B2GP-PLYP-D3(BJ)//ωB97X-D3(BJ) run on gas-phase dissociative ionization e⁻ + MgCl(OSiMe3) → MgCl⁺ + OSiMe3 + 2 e⁻ (remark: not checked against measurements) finished: E_th (thermochemical, 0 K) = 12.74 eV